First-principles data

[B3LYP-D4/C-PCM with 12 explicit outer waters] aqueous [Al(HO2)(H2O)5]²⁺ ion, octahedral, singlet, ligand bound by 1 O, protonated at O; ligand, in any protonation state: peroxide: mean bond length from Al to the ligand's O = 1.895 Å, mean bond length from Al to water = 1.917 Å, number of hydrogen bonds donated to the outer waters = 10, number of hydrogen bonds accepted from the outer waters = 2
[B3LYP-D4/C-PCM with 12 explicit outer waters] aqueous [Al(NO3)(H2O)5]²⁺ ion, octahedral, singlet, ligand bound by 1 O; ligand, in any protonation state: nitrate: mean bond length from Al to the ligand's O = 1.971 Å, mean bond length from Al to water = 1.896 Å, number of hydrogen bonds donated to the outer waters = 9, number of hydrogen bonds accepted from the outer waters = 1
[B3LYP-D4/C-PCM with 12 explicit outer waters] [Al(SO3)(H2O)5]⁺ dissolved in water, octahedral, singlet, ligand bound by 1 O; ligand, in any protonation state: sulfite: mean bond length from Al to the ligand's O = 1.891 Å, mean bond length from Al to water = 1.919 Å, number of hydrogen bonds donated to the outer waters = 8, number of hydrogen bonds accepted from the outer waters = 5